Computed values

Compound	System	Method	Remark	E_rel of the parent bulk at equal strain (ref. unstrained bulk m-phase, P21/c) [meV per cation]
vacuum-separated ZrO2 (111) slab containing 5 cation planes and constructed from the cubic structure (space group Fm-3m)	at +1.5% biaxial strain, bare, held to its symmetry	PBEsol on r²SCAN+rVV10 geometries	not checked against measurements	161.6